First-principles data

Compound	Case	Method	Remark	Thermochemical threshold E$_{th}$(0 K) [eV]
O⁺ fragment ion production via e⁻ + TaO$_2$(OH) → TaO(OH) + O⁺ + 2e⁻ in the gas phase	-	CCSD(T)//ωB97X-D3(BJ)	not checked against measurements	20.09
gas-phase dissociative ionization e⁻ + CF3COMe → CF3CO + CH3⁺ + 2 e⁻	parent molecule: 1,1,1-trifluoroacetone	r²SCAN-D4//ωB97X-D3(BJ)	-	13.69